SOGGA11 predicts that Ag8Al (I4/mmm) (fixed Ag8Pb cell) (remark: doubtful) has a D(E) averaged from about 0.2 eV below to about 0.2 eV above EF of 0.349 states/eV per atom.
PET-OMAD-S+D3(BJ) (machine-learned potential) gives SbSeCl (C2) a formation energy per atom of -0.45 eV/atom.
DFT-PBEsol predicts that CuMn2Al3 (P4/mmm) has a formation energy per atom of -0.24 eV/atom.
PET-OMAD-S (machine-learned potential) predicts that LiZnBN2 (I-4m2) has an average volume per atom of 12.0 Å3/atom.
HSE06+D3 gives C2N2 (Pbca) a computed band gap of 6.26 eV.
MACE-MPA-0 (machine-learned potential) gives Mg2CdSnSe4 (Pmm2) a bulk modulus K of 55 GPa.
DFT-PBEsol predicts that Zn2Sr (Fd-3m) has a mass per unit volume of 5.584 g/cc, an average nearest-neighbor distance ⟨dNN⟩ of 3.006 Å, an a-axis length of 8.039 Å and a mean distance between the strontium site and the 16 closest atoms of 3.370 Å.
DFT-HSE06 predicts that Rh2ZnAuBi8 (I4/mmm) has a lowest optical-branch frequency at the BZ center (negative for an imaginary mode) of 48.65 cm⁻¹.